monoclinic AlAs5BGa3 (Cm) by MACE-MPA-0 (machine-learned potential) (remark: without LO-TO splitting) → maximum zone-center phonon frequency (no LO-TO splitting) 424 cm^-1
HfZr3Ta2N6 (Cm), neutral Zr-on-Ta antisite (site 2 of 2), 36-atom cell, from the pure elements by BEEF-vdW (remark: doubtful: it includes the strain energy of another functional's geometry) → formation enthalpy -1.3 eV
orthorhombic B3Hf2 (Cmcm) by HSE06 → electronic DOS in a window of about ±0.4 eV centered on the Fermi energy 0.204 states/eV per atom
monoclinic SiSn (P2_1) by MACE-MPA-0 (machine-learned potential) → atomic volume 25 Å3/atom
Sr2CaAg2Al7 (C2/m), neutral Sr vacancy, 36-atom cell, from the pure elements by HSE06 (remark: doubtful: it includes the strain energy of another functional's geometry) → formation enthalpy 2.1 eV
tetragonal BiCu2Pd9 (P4/mmm), Au-on-Pd substitution (site 2 of 4), 1 out of 18 by rev-vdW-DF2 → electronic DOS in a window of about ±0.4 eV centered on the Fermi energy 0.824 states/eV per atom
Ta5Se2 (I4/mmm) by r2SCAN+D3(BJ) → electronic DOS in a window of about ±0.2 eV centered on the Fermi energy 0.560 states/eV per atom
orthorhombic AgSe2Yb (P2_12_12_1) by HSE03 → electronic DOS in a window of about ±0.4 eV centered on the Fermi energy 0.757 states/eV per atom
orthorhombic Ag2S2SnTe(100) surface (Cmc2_1), slab thickness = 18.4 Å by GAM (remark: doubtful: it includes the strain energy of another functional's geometry) → surface energy per unit area 0.2 J/m²
RaNa2SiS4 (I-42m) by PBEsol → strong-absorption onset (α = 10 μm⁻¹) 3.930 eV, R(589 nm) 16.08 %, real refractive index (589 nm) 2.339, optical constant k at λ = 589 nm 0.000, real refractive index (193 nm) 2.342, optical constant k at λ = 193 nm 1.512
Ca2HfZr3Ir4 (C222) by r2SCAN → E_form -0.8 eV/atom
tetragonal Au5InMn (P4/mmm), Sn-on-In substitution, 1 out of 4 by r2SCAN+rVV10 → electronic DOS in a window of about ±0.4 eV centered on the Fermi energy 0.368 states/eV per atom, spin polarization near EF -16.93 %, net spin magnetisation per cell 18.39 Bohr magnetons, maximum local spin moment 4.466 Bohr magnetons